Simulation summary

1. PbNpZrO₆ in No. 163: r2SCAN shifted to the HSE06 gap n(0) 2.19, electronic contribution to the dielectric constant 4.79, 589 nm refractive index 2.28, long-wavelength Δn 0.157, Δn at 589 nm 0.166, νd 16